At the r2SCAN meta-GGA level, Pt₃Ag₄ (R3) shows a N(E) within ~0.4 eV of EF of 0.595 states/eV per atom.
According to rVV10, SnPt3S3Se5 (Pm) has a N(E) within ~0.4 eV of EF of 0.182 states/eV per atom.
According to DFT (PBEsol), neutral carbon in an interstitial position (Cᵢ) in MoPt₂SiGe₂ (Pmc2₁) (calculated in a cell of 24 atoms) has a N(E) within ~0.4 eV of EF of 0.284 states/eV per atom.
At the r2SCAN meta-GGA level, Sc₄RhPd₂In (R3̄m) shows a N(E) within ~0.4 eV of EF of 0.582 states/eV per atom.